We ran DFT-PBEsol on Ge₆S₃Se₂Te (space group Cm, no. 8) (-2.4% biaxial strain parallel to (001)) and found that its d_max from S to its first coordination shell is 3.145 angstrom and its out-of-plane strain ε⊥ for the (001) orientation is 2.688 %. We ran DFT-PBEsol on Zn₂Cd₂SSeTe₂ (space group Amm2, no. 38) and found that its d_max from S to its first coordination shell is 2.550 angstrom.